First-principles data

[hybrid DFT (HSE06)] rhombohedral TlInF6 (space group R-3) (remark: doubtful: it relaxed to a cell whose proportions differ from the given one's by over 8%): calculated band gap = 4.56 eV
[hybrid DFT (HSE06)] trigonal Nb2Ti3S2Se8 (space group P3m1): calculated band gap = 0.00 eV
[DFT-PBEsol] tetragonal Fe2Pd9Bi (space group I4/mmm), at 2.5 GPa (remark: not the ground state): calculated band gap = 0.00 eV
[rev-vdW-DF2] cubic ZrCu3S4 (space group P-43m), -1.5% biaxial strain in the (001) plane: calculated band gap = 0.00 eV